Computed values

- Ca-Pd-Au compound Ca2Pd2Au3 in C2/m, (001)-oriented surface, 12.8 Å film: DFT-LDA DOS near E_F (about ±0.2 eV) 0.372 states/eV per atom
- neptunium silicide NpSi2 in C2/c, neutral missing Si atom, 24-atom cell, Si-rich: DFT (PBEsol) ΔE_f 1.05 eV
- La-Sc compound La2Sc3 in R-3m, (11-20)-oriented surface, 3.4 Å film: DFT (r2SCAN) calculated E_gap 0.00 eV
- vanadium oxide VO in P4/nmm, (001)-oriented surface, 13.4 Å film: DFT (PBEsol) calculated E_gap 0.00 eV